DFT results

HSE06 predicts that Sb substituting for Ta (next to 13 Ta and 1 Te) in a sheet of Ta5Te2 (1 in 20) (remark: doubtful) has an energy of substitution of 0.72 eV.